Computed values

Within HSE06 on r²SCAN geometries, an In atom (neighbours O at 2.08, 2.10, 2.13, 2.17 and 2.21 Å; nearest metal In at 3.23 Å; 4.84 Å from the defect) at an O vacancy (charge +1; the missing O was bonded to 2 In and 1 Zn; nearest metals In at 2.0 Å, Zn at 2.1 Å, In at 2.3 Å, In at 3.1 Å and Zn at 3.8 Å) in amorphous In-Zn mixed oxide with a molar In-to-Zn ratio of 1:1 (remark: not checked against measurements; a learned potential made the glass; it may ionize in a larger cell; this method's Ga and In couplings were 30 to 70% too small in two measured radicals; the isotropic part lacks core polarization; this form is never the stable one in HSE06) is found to have a ¹¹⁵In Fermi contact hyperfine coupling of 61.0 MHz, a principal hyperfine parameter Aii of ¹¹⁵In (smallest in magnitude) of 58.5 MHz, a ¹¹⁵In hyperfine coupling tensor principal component (intermediate in magnitude) of 59.0 MHz and a principal ¹¹⁵In hyperfine coupling constant of greatest magnitude of 65.6 MHz.

Within HSE06 on r²SCAN geometries, an In atom (neighbours O at 2.04, 2.09, 2.10, 2.14 and 2.56 Å; nearest metal In at 3.30 Å; 5.32 Å from the defect) at an O vacancy (charge +1; the missing O was bonded to 2 In and 2 Zn; nearest metals In at 1.9 Å, Zn at 2.1 Å, In at 2.4 Å, Zn at 2.5 Å and Zn at 3.5 Å) in a-In–Ga–Zn–O with cation ratio In:Ga:Zn = 2:1:3 (remark: not checked against measurements; a learned potential made the glass; this method's Ga and In couplings were 30 to 70% too small in two measured radicals; the isotropic part lacks core polarization; this form is never the stable one in HSE06) is found to have a ¹¹⁵In Fermi contact hyperfine coupling of 40.3 MHz, a principal hyperfine parameter Aii of ¹¹⁵In (smallest in magnitude) of 36.4 MHz, a ¹¹⁵In hyperfine coupling tensor principal component (intermediate in magnitude) of 36.8 MHz and a principal ¹¹⁵In hyperfine coupling constant of greatest magnitude of 47.6 MHz.

An In atom (neighbours O at 2.06, 2.11, 2.11, 2.20 and 2.23 Å; nearest metal Ga at 3.02 Å; 2.31 Å from the defect) at an O vacancy (charge +1; the missing O was bonded to 2 In and 1 Ga; nearest metals Ga at 1.7 Å, In at 2.3 Å, In at 2.3 Å, Ga at 3.3 Å and Zn at 3.3 Å) in low-density a-InGaZnO4 model with ρ = 4.75 g·cm⁻³ was studied in HSE06 on r²SCAN geometries (remark: not checked against measurements; a learned potential made the glass; this method's Ga and In couplings were 30 to 70% too small in two measured radicals; the isotropic part lacks core polarization; this form is never the stable one in HSE06), where its ¹¹⁵In Fermi contact hyperfine coupling equals 271 MHz, its principal hyperfine parameter Aii of ¹¹⁵In (smallest in magnitude) equals 266 MHz, its ¹¹⁵In hyperfine coupling tensor principal component (intermediate in magnitude) equals 267 MHz and its principal ¹¹⁵In hyperfine coupling constant of greatest magnitude equals 281 MHz.

Within r²SCAN, an In atom (neighbours O at 2.03, 2.09, 2.13, 2.16 and 2.23 Å; H at 2.03 Å; nearest metal In at 3.17 Å; 2.03 Å from the defect) at interstitial H (charge 0; as H on metal; nearest metals In at 2.0 Å, In at 2.1 Å, Zn at 3.1 Å, In at 3.2 Å and In at 3.5 Å) in amorphous In-Zn mixed oxide with a molar In-to-Zn ratio of 5:1 (remark: a learned potential made the glass; the structure isn't a minimum in HSE06; this method's Ga and In couplings were 30 to 70% too small in two measured radicals; the isotropic part lacks core polarization; this form is never the stable one in HSE06) is found to have a ¹¹⁵In Fermi contact hyperfine coupling of -334 MHz, a principal hyperfine parameter Aii of ¹¹⁵In (smallest in magnitude) of -314 MHz, a ¹¹⁵In hyperfine coupling tensor principal component (intermediate in magnitude) of -340 MHz and a principal ¹¹⁵In hyperfine coupling constant of greatest magnitude of -347 MHz.

An In atom (neighbours O at 1.98, 2.07, 2.11 and 2.11 Å; nearest metal Zn at 3.07 Å; 2.64 Å from the defect) at an O vacancy (charge +1; the missing O was bonded to 1 In, 1 Ga and 2 Zn; nearest metals Ga at 1.6 Å, Zn at 1.8 Å, In at 2.6 Å, Zn at 2.8 Å and Ga at 3.4 Å) in a-In–Ga–Zn–O with cation ratio In:Ga:Zn = 1:3:2 was studied in r²SCAN (remark: not checked against measurements; a learned potential made the glass; this method's Ga and In couplings were 30 to 70% too small in two measured radicals; the isotropic part lacks core polarization; this form is never the stable one in HSE06), where its ¹¹⁵In Fermi contact hyperfine coupling equals -32.8 MHz, its principal hyperfine parameter Aii of ¹¹⁵In (smallest in magnitude) equals -31.4 MHz, its ¹¹⁵In hyperfine coupling tensor principal component (intermediate in magnitude) equals -33.2 MHz and its principal ¹¹⁵In hyperfine coupling constant of greatest magnitude equals -33.9 MHz.

The metal with the most spin at an O vacancy (charge +1) in a-In2O3 was studied in r²SCAN (remark: not checked against measurements; a learned potential made the glass; this method's Ga and In couplings were 30 to 70% too small in two measured radicals; the isotropic part lacks core polarization; such forms are almost never the stable ones; most sites may ionize in a larger cell), where its isotropic ¹¹⁵In hyperfine coupling (mean over 6 sites where that is In) equals 2450 MHz, its lowest ¹¹⁵In Fermi contact hyperfine coupling over 6 sites where the metal in question is In equals 1735 MHz, its isotropic ¹¹⁵In HFCC (maximum over 6 sites with In as that atom) equals 3465 MHz and its scatter (1σ) of the isotropic ¹¹⁵In hyperfine coupling (over 6 sites where that is In) equals 745 MHz.

Within r²SCAN, an In atom (neighbours O at 2.06, 2.08, 2.14, 2.22 and 2.25 Å; nearest metal Zn at 2.97 Å; 4.18 Å from the defect) at an O vacancy (charge +1; the missing O was bonded to 1 In and 2 Zn; nearest metals Zn at 1.9 Å, Zn at 1.9 Å, In at 2.1 Å, Zn at 3.3 Å and Zn at 3.4 Å) in amorphous In-Zn mixed oxide with a molar In-to-Zn ratio of 1:2 (remark: not checked against measurements; a learned potential made the glass; this method's Ga and In couplings were 30 to 70% too small in two measured radicals; the isotropic part lacks core polarization; this form is never the stable one in HSE06) is found to have a ¹¹⁵In Fermi contact hyperfine coupling of 16.5 MHz, a principal hyperfine parameter Aii of ¹¹⁵In (smallest in magnitude) of 15.9 MHz, a ¹¹⁵In hyperfine coupling tensor principal component (intermediate in magnitude) of 16.2 MHz and a principal ¹¹⁵In hyperfine coupling constant of greatest magnitude of 17.2 MHz.

An In atom (neighbours O at 2.08, 2.14, 2.16 and 2.39 Å; nearest metal Zn at 3.24 Å; 2.04 Å from the defect) with the most spin in its sphere at an O vacancy (charge +1; the missing O was bonded to 1 In, 1 Ga and 1 Zn; nearest metals In at 2.0 Å, Ga at 2.1 Å, Zn at 2.2 Å, Ga at 3.3 Å and Ga at 3.7 Å) in a-In–Ga–Zn–O with cation ratio In:Ga:Zn = 1:4:1 was studied in HSE06 on r²SCAN geometries (remark: not checked against measurements; a learned potential made the glass; this method's Ga and In couplings were 30 to 70% too small in two measured radicals; the isotropic part lacks core polarization; this form is never the stable one in HSE06), where its ¹¹⁵In Fermi contact hyperfine coupling equals 4469 MHz, its principal hyperfine parameter Aii of ¹¹⁵In (smallest in magnitude) equals 4384 MHz, its ¹¹⁵In hyperfine coupling tensor principal component (intermediate in magnitude) equals 4388 MHz and its principal ¹¹⁵In hyperfine coupling constant of greatest magnitude equals 4636 MHz.

An In atom (neighbours O at 2.08, 2.09, 2.15, 2.28 and 2.31 Å; H at 2.03 Å; nearest metal In at 3.05 Å; 2.03 Å from the defect) with the most spin in its sphere at an O vacancy holding two H (charge +1; as H2; the missing O was bonded to 2 In, 1 Ga and 1 Zn; nearest metals Zn at 2.3 Å, In at 2.3 Å, In at 2.5 Å, Ga at 2.5 Å and In at 3.3 Å) in a-In–Ga–Zn–O with cation ratio In:Ga:Zn = 1:2:1 was studied in HSE06 on r²SCAN geometries (remark: not checked against measurements; a learned potential made the glass; this method's Ga and In couplings were 30 to 70% too small in two measured radicals; the isotropic part lacks core polarization; this form is never the stable one in HSE06), where its ¹¹⁵In Fermi contact hyperfine coupling equals 1416 MHz, its principal hyperfine parameter Aii of ¹¹⁵In (smallest in magnitude) equals 1359 MHz, its ¹¹⁵In hyperfine coupling tensor principal component (intermediate in magnitude) equals 1366 MHz and its principal ¹¹⁵In hyperfine coupling constant of greatest magnitude equals 1522 MHz.

An In atom (neighbours O at 2.05, 2.10, 2.15, 2.18 and 2.26 Å; nearest metal Zn at 3.06 Å; 5.45 Å from the defect) at an O vacancy (charge +1; the missing O was bonded to 3 Zn; nearest metals Zn at 1.9 Å, Zn at 1.9 Å, Zn at 2.5 Å, Zn at 3.0 Å and Zn at 3.0 Å) in amorphous In-Ga-Zn oxide (In:Ga:Zn = 1:1:4) was studied in LAK on r²SCAN geometries (remark: not checked against measurements; a learned potential made the glass; it may ionize in a larger cell; the isotropic part lacks core polarization; this form is never the stable one in HSE06), where its ¹¹⁵In Fermi contact hyperfine coupling equals 129 MHz, its principal hyperfine parameter Aii of ¹¹⁵In (smallest in magnitude) equals 127 MHz, its ¹¹⁵In hyperfine coupling tensor principal component (intermediate in magnitude) equals 127 MHz and its principal ¹¹⁵In hyperfine coupling constant of greatest magnitude equals 133 MHz.

Within HSE06 on r²SCAN geometries, an In atom (neighbours O at 2.06, 2.11, 2.14, 2.14, 2.41 and 2.52 Å; nearest metal Ga at 2.92 Å; 3.45 Å from the defect) at interstitial H (charge 0; as H on metal; nearest metals Ga at 2.2 Å, Ga at 2.9 Å, In at 3.1 Å, Ga at 3.3 Å and Ga at 3.3 Å) in amorphous In-Ga mixed oxide with a molar In-to-Ga ratio of 1:5 (remark: a learned potential made the glass; the structure isn't a minimum in HSE06; this method's Ga and In couplings were 30 to 70% too small in two measured radicals; the isotropic part lacks core polarization; this form is never the stable one in HSE06) is found to have a ¹¹⁵In Fermi contact hyperfine coupling of -8.4 MHz, a principal hyperfine parameter Aii of ¹¹⁵In (smallest in magnitude) of -7.9 MHz, a ¹¹⁵In hyperfine coupling tensor principal component (intermediate in magnitude) of -8.4 MHz and a principal ¹¹⁵In hyperfine coupling constant of greatest magnitude of -9.0 MHz.

An In atom (neighbours O at 2.08, 2.12, 2.15, 2.16 and 2.24 Å; nearest metal Zn at 3.17 Å; 2.75 Å from the defect) at interstitial H (charge 0; as H on metal; nearest metals Zn at 1.8 Å, In at 2.3 Å, In at 2.8 Å, Zn at 3.0 Å and Ga at 3.1 Å) in amorphous In-Ga-Zn oxide (In:Ga:Zn = 3:1:2) was studied in HSE06 on r²SCAN geometries (remark: a learned potential made the glass; the structure isn't a minimum in HSE06; this method's Ga and In couplings were 30 to 70% too small in two measured radicals; the isotropic part lacks core polarization; this form is never the stable one in HSE06), where its ¹¹⁵In Fermi contact hyperfine coupling equals -68.5 MHz, its principal hyperfine parameter Aii of ¹¹⁵In (smallest in magnitude) equals -66.8 MHz, its ¹¹⁵In hyperfine coupling tensor principal component (intermediate in magnitude) equals -67.6 MHz and its principal ¹¹⁵In hyperfine coupling constant of greatest magnitude equals -71.1 MHz.

Within r²SCAN, an In atom (neighbours O at 2.08, 2.09, 2.18, 2.21 and 2.46 Å; nearest metal Zn at 2.99 Å; 2.4 Å from the defect) at an O vacancy (charge +1; the missing O was bonded to 4 In; nearest metals In at 1.7 Å, In at 2.2 Å, In at 2.3 Å, In at 2.4 Å and Zn at 3.7 Å) in amorphous In-Ga-Zn oxide (In:Ga:Zn = 5:1:6) (remark: not checked against measurements; a learned potential made the glass; it may ionize in a larger cell; this method's Ga and In couplings were 30 to 70% too small in two measured radicals; the isotropic part lacks core polarization; this form is never the stable one in HSE06) is found to have a ¹¹⁵In Fermi contact hyperfine coupling of 486 MHz, a principal hyperfine parameter Aii of ¹¹⁵In (smallest in magnitude) of 479 MHz, a ¹¹⁵In hyperfine coupling tensor principal component (intermediate in magnitude) of 482 MHz and a principal ¹¹⁵In hyperfine coupling constant of greatest magnitude of 497 MHz.

An In atom (neighbours O at 2.05, 2.15, 2.15, 2.18 and 2.25 Å; nearest metal Zn at 3.00 Å; 5.08 Å from the defect) at an O vacancy (charge +1; the missing O was bonded to 1 In, 1 Ga and 2 Zn; nearest metals Ga at 1.9 Å, Zn at 2.2 Å, Zn at 2.2 Å, In at 2.9 Å and Ga at 3.2 Å) in a-In–Ga–Zn–O with cation ratio In:Ga:Zn = 4:2:3 was studied in HSE06 on r²SCAN geometries (remark: not checked against measurements; a learned potential made the glass; this method's Ga and In couplings were 30 to 70% too small in two measured radicals; the isotropic part lacks core polarization; this form is never the stable one in HSE06), where its ¹¹⁵In Fermi contact hyperfine coupling equals 51.8 MHz, its principal hyperfine parameter Aii of ¹¹⁵In (smallest in magnitude) equals 50.4 MHz, its ¹¹⁵In hyperfine coupling tensor principal component (intermediate in magnitude) equals 50.7 MHz and its principal ¹¹⁵In hyperfine coupling constant of greatest magnitude equals 54.3 MHz.

An In atom (neighbours O at 2.06, 2.07, 2.09, 2.33 and 2.40 Å; nearest metal Ga at 3.06 Å; 2.02 Å from the defect) at an O vacancy (charge +1; the missing O was bonded to 1 In and 2 Ga; nearest metals Ga at 1.8 Å, Ga at 1.9 Å, In at 2.0 Å, Ga at 3.0 Å and Ga at 3.3 Å) in amorphous In-Ga oxide (In:Ga = 1:2) was studied in r²SCAN (remark: not checked against measurements; a learned potential made the glass; this method's Ga and In couplings were 30 to 70% too small in two measured radicals; the isotropic part lacks core polarization; this form is never the stable one in HSE06), where its ¹¹⁵In Fermi contact hyperfine coupling equals 834 MHz, its principal hyperfine parameter Aii of ¹¹⁵In (smallest in magnitude) equals 811 MHz, its ¹¹⁵In hyperfine coupling tensor principal component (intermediate in magnitude) equals 814 MHz and its principal ¹¹⁵In hyperfine coupling constant of greatest magnitude equals 879 MHz.

An In atom (neighbours O at 2.08, 2.11, 2.14, 2.16 and 2.27 Å; nearest metal Ga at 3.04 Å; 2.88 Å from the defect) at interstitial H (charge 0; as H on metal; nearest metals Zn at 1.7 Å, Zn at 2.0 Å, In at 2.9 Å, In at 3.0 Å and In at 3.2 Å) in a-In–Ga–Zn–O with cation ratio In:Ga:Zn = 3:1:1 was studied in HSE06 on r²SCAN geometries (remark: a learned potential made the glass; the structure isn't a minimum in HSE06; this method's Ga and In couplings were 30 to 70% too small in two measured radicals; the isotropic part lacks core polarization; this form is never the stable one in HSE06), where its ¹¹⁵In Fermi contact hyperfine coupling equals -46.3 MHz, its principal hyperfine parameter Aii of ¹¹⁵In (smallest in magnitude) equals -44.8 MHz, its ¹¹⁵In hyperfine coupling tensor principal component (intermediate in magnitude) equals -45.8 MHz and its principal ¹¹⁵In hyperfine coupling constant of greatest magnitude equals -48.2 MHz.

Within HSE06 on r²SCAN geometries, an In atom (neighbours O at 2.07, 2.10, 2.15, 2.21 and 2.21 Å; nearest metal Ga at 3.15 Å; 2.45 Å from the defect) at an O vacancy (charge +1; the missing O was bonded to 3 In and 1 Ga; nearest metals Ga at 2.1 Å, In at 2.1 Å, In at 2.3 Å, In at 2.5 Å and Ga at 3.3 Å) in amorphous In-Ga mixed oxide with a molar In-to-Ga ratio of 1:1 (remark: not checked against measurements; a learned potential made the glass; this method's Ga and In couplings were 30 to 70% too small in two measured radicals; the isotropic part lacks core polarization; this form is never the stable one in HSE06) is found to have a ¹¹⁵In Fermi contact hyperfine coupling of 219 MHz, a principal hyperfine parameter Aii of ¹¹⁵In (smallest in magnitude) of 212 MHz, a ¹¹⁵In hyperfine coupling tensor principal component (intermediate in magnitude) of 214 MHz and a principal ¹¹⁵In hyperfine coupling constant of greatest magnitude of 231 MHz.

An In atom (neighbours O at 2.12, 2.12, 2.17 and 2.20 Å; nearest metal Zn at 3.08 Å; 1.89 Å from the defect) with the most spin in its sphere at an O vacancy (charge +1; the missing O was bonded to 1 In, 1 Ga and 1 Zn; nearest metals Ga at 1.7 Å, In at 1.9 Å, Zn at 2.0 Å, Ga at 3.2 Å and Zn at 3.5 Å) in amorphous In-Ga-Zn oxide (In:Ga:Zn = 2:1:1) was studied in LAK on r²SCAN geometries (remark: not checked against measurements; a learned potential made the glass; the isotropic part lacks core polarization; this form is never the stable one in HSE06), where its ¹¹⁵In Fermi contact hyperfine coupling equals 1998 MHz, its principal hyperfine parameter Aii of ¹¹⁵In (smallest in magnitude) equals 1924 MHz, its ¹¹⁵In hyperfine coupling tensor principal component (intermediate in magnitude) equals 1928 MHz and its principal ¹¹⁵In hyperfine coupling constant of greatest magnitude equals 2142 MHz.

An In atom (neighbours O at 2.10, 2.15, 2.16, 2.21, 2.24 and 2.28 Å; nearest metal Ga at 2.99 Å; 3.65 Å from the defect) at an O vacancy (charge +1; the missing O was bonded to 1 In, 1 Ga and 1 Zn; nearest metals Zn at 2.1 Å, In at 2.4 Å, Ga at 2.4 Å, Ga at 2.6 Å and Zn at 3.2 Å) in a-In–Ga–Zn–O with cation ratio In:Ga:Zn = 3:2:1 was studied in HSE06 on r²SCAN geometries (remark: not checked against measurements; a learned potential made the glass; this method's Ga and In couplings were 30 to 70% too small in two measured radicals; the isotropic part lacks core polarization; this form is never the stable one in HSE06), where its ¹¹⁵In Fermi contact hyperfine coupling equals 43.9 MHz, its principal hyperfine parameter Aii of ¹¹⁵In (smallest in magnitude) equals 42.7 MHz, its ¹¹⁵In hyperfine coupling tensor principal component (intermediate in magnitude) equals 43.1 MHz and its principal ¹¹⁵In hyperfine coupling constant of greatest magnitude equals 45.8 MHz.

An In atom (neighbours O at 2.11, 2.11, 2.17, 2.17 and 2.24 Å; nearest metal In at 3.09 Å; 2.2 Å from the defect) at an O vacancy (charge +1; the missing O was bonded to 4 In; nearest metals In at 2.0 Å, In at 2.2 Å, In at 2.3 Å, In at 3.0 Å and Ga at 3.2 Å) in amorphous In-Ga oxide (In:Ga = 3:1) was studied in r²SCAN (remark: not checked against measurements; a learned potential made the glass; it may ionize in a larger cell; this method's Ga and In couplings were 30 to 70% too small in two measured radicals; the isotropic part lacks core polarization; this form is never the stable one in HSE06), where its ¹¹⁵In Fermi contact hyperfine coupling equals 389 MHz, its principal hyperfine parameter Aii of ¹¹⁵In (smallest in magnitude) equals 375 MHz, its ¹¹⁵In hyperfine coupling tensor principal component (intermediate in magnitude) equals 377 MHz and its principal ¹¹⁵In hyperfine coupling constant of greatest magnitude equals 414 MHz.

Within HSE06 on r²SCAN geometries, an In atom (neighbours O at 2.14, 2.15, 2.27 and 2.30 Å; nearest metal Zn at 3.29 Å; 2.18 Å from the defect) with the most spin in its sphere at an O vacancy (charge +1; the missing O was bonded to 1 In and 3 Zn; nearest metals In at 2.2 Å, Zn at 2.2 Å, Zn at 2.3 Å, Zn at 2.5 Å and Zn at 3.7 Å) in a-In–Ga–Zn–O with cation ratio In:Ga:Zn = 2:1:2 (remark: not checked against measurements; a learned potential made the glass; it may ionize in a larger cell; this method's Ga and In couplings were 30 to 70% too small in two measured radicals; the isotropic part lacks core polarization; this form is never the stable one in HSE06) is found to have a ¹¹⁵In Fermi contact hyperfine coupling of 5157 MHz, a principal hyperfine parameter Aii of ¹¹⁵In (smallest in magnitude) of 5081 MHz, a ¹¹⁵In hyperfine coupling tensor principal component (intermediate in magnitude) of 5087 MHz and a principal ¹¹⁵In hyperfine coupling constant of greatest magnitude of 5303 MHz.

An In atom (neighbours O at 2.12, 2.15, 2.16, 2.17 and 2.19 Å; nearest metal Zn at 3.05 Å; 4.79 Å from the defect) at an O vacancy (charge +1; the missing O was bonded to 2 In and 1 Zn; nearest metals Zn at 2.0 Å, In at 2.0 Å, In at 2.0 Å, In at 3.6 Å and Zn at 3.6 Å) in amorphous In-Zn mixed oxide with a molar In-to-Zn ratio of 2:1 was studied in r²SCAN (remark: not checked against measurements; a learned potential made the glass; the structure isn't a minimum in HSE06; it may ionize in a larger cell; this method's Ga and In couplings were 30 to 70% too small in two measured radicals; the isotropic part lacks core polarization; this form is never the stable one in HSE06), where its ¹¹⁵In Fermi contact hyperfine coupling equals 70.6 MHz, its principal hyperfine parameter Aii of ¹¹⁵In (smallest in magnitude) equals 69.9 MHz, its ¹¹⁵In hyperfine coupling tensor principal component (intermediate in magnitude) equals 70.3 MHz and its principal ¹¹⁵In hyperfine coupling constant of greatest magnitude equals 71.7 MHz.

An In atom (neighbours O at 2.04, 2.12, 2.20 and 2.27 Å; nearest metal Zn at 2.99 Å; 2.3 Å from the defect) with the most spin in its sphere at an O vacancy (charge +1; the missing O was bonded to 1 In and 2 Zn; nearest metals Zn at 2.0 Å, Zn at 2.3 Å, In at 2.3 Å, Ga at 3.3 Å and Ga at 3.5 Å) in a-In–Ga–Zn–O with cation ratio In:Ga:Zn = 1:1:2 was studied in r²SCAN (remark: not checked against measurements; a learned potential made the glass; it may ionize in a larger cell; this method's Ga and In couplings were 30 to 70% too small in two measured radicals; the isotropic part lacks core polarization; this form is never the stable one in HSE06), where its ¹¹⁵In Fermi contact hyperfine coupling equals 2278 MHz, its principal hyperfine parameter Aii of ¹¹⁵In (smallest in magnitude) equals 2239 MHz, its ¹¹⁵In hyperfine coupling tensor principal component (intermediate in magnitude) equals 2243 MHz and its principal ¹¹⁵In hyperfine coupling constant of greatest magnitude equals 2351 MHz.

An In atom (neighbours O at 2.03, 2.12, 2.20, 2.22 and 2.25 Å; nearest metal Zn at 3.14 Å; 2.03 Å from the defect) at an O vacancy holding one H (charge 0; as H on metal; the missing O was bonded to 2 In, 1 Ga and 1 Zn; nearest metals In at 2.0 Å, In at 2.0 Å, In at 2.6 Å, In at 3.3 Å and Ga at 3.5 Å) in amorphous In-Ga-Zn oxide (In:Ga:Zn = 5:1:3) was studied in HSE06 on r²SCAN geometries (remark: not checked against measurements; a learned potential made the glass; the structure isn't a minimum in HSE06; it may ionize in a larger cell; this method's Ga and In couplings were 30 to 70% too small in two measured radicals; the isotropic part lacks core polarization; this form is never the stable one in HSE06), where its ¹¹⁵In Fermi contact hyperfine coupling equals 1007 MHz, its principal hyperfine parameter Aii of ¹¹⁵In (smallest in magnitude) equals 970 MHz, its ¹¹⁵In hyperfine coupling tensor principal component (intermediate in magnitude) equals 972 MHz and its principal ¹¹⁵In hyperfine coupling constant of greatest magnitude equals 1079 MHz.

Within HSE06 on r²SCAN geometries, an In atom (neighbours O at 2.12, 2.13, 2.21, 2.24 and 2.25 Å; nearest metal Zn at 2.90 Å; 4.15 Å from the defect) at an O vacancy (charge +1; the missing O was bonded to 1 In and 3 Zn; nearest metals Zn at 1.8 Å, Zn at 2.0 Å, Zn at 2.4 Å, In at 2.6 Å and Zn at 3.1 Å) in amorphous In-Zn mixed oxide with a molar In-to-Zn ratio of 1:3 (remark: not checked against measurements; a learned potential made the glass; it may ionize in a larger cell; this method's Ga and In couplings were 30 to 70% too small in two measured radicals; the isotropic part lacks core polarization; this form is never the stable one in HSE06) is found to have a ¹¹⁵In Fermi contact hyperfine coupling of 80.8 MHz, a principal hyperfine parameter Aii of ¹¹⁵In (smallest in magnitude) of 79.6 MHz, a ¹¹⁵In hyperfine coupling tensor principal component (intermediate in magnitude) of 79.7 MHz and a principal ¹¹⁵In hyperfine coupling constant of greatest magnitude of 83.2 MHz.

An In atom (neighbours O at 2.04, 2.06, 2.07 and 2.10 Å; H at 2.30 Å; nearest metal Zn at 3.21 Å; 2.3 Å from the defect) at interstitial H (charge 0; as H on metal; nearest metals Zn at 1.7 Å, In at 2.3 Å, Zn at 2.5 Å, Ga at 2.6 Å and Ga at 3.2 Å) in a-In–Ga–Zn–O with cation ratio In:Ga:Zn = 1:3:6 was studied in LAK on r²SCAN geometries (remark: a learned potential made the glass; the structure isn't a minimum in HSE06; the isotropic part lacks core polarization; this form is never the stable one in HSE06), where its ¹¹⁵In Fermi contact hyperfine coupling equals -179 MHz, its principal hyperfine parameter Aii of ¹¹⁵In (smallest in magnitude) equals -174 MHz, its ¹¹⁵In hyperfine coupling tensor principal component (intermediate in magnitude) equals -177 MHz and its principal ¹¹⁵In hyperfine coupling constant of greatest magnitude equals -186 MHz.

Within LAK on r²SCAN geometries, an In atom (neighbours O at 2.01, 2.02, 2.11 and 2.16 Å; nearest metal Ga at 3.34 Å; 4.11 Å from the defect) at an O vacancy (charge +1; the missing O was bonded to 1 In and 2 Ga; nearest metals Ga at 1.7 Å, In at 2.1 Å, Ga at 2.3 Å, Ga at 3.2 Å and Ga at 3.7 Å) in a-In–Ga–Zn–O with cation ratio In:Ga:Zn = 2:3:1 (remark: not checked against measurements; a learned potential made the glass; the isotropic part lacks core polarization; this form is never the stable one in HSE06) is found to have a ¹¹⁵In Fermi contact hyperfine coupling of 55.5 MHz, a principal hyperfine parameter Aii of ¹¹⁵In (smallest in magnitude) of 53.9 MHz, a ¹¹⁵In hyperfine coupling tensor principal component (intermediate in magnitude) of 54.3 MHz and a principal ¹¹⁵In hyperfine coupling constant of greatest magnitude of 58.2 MHz.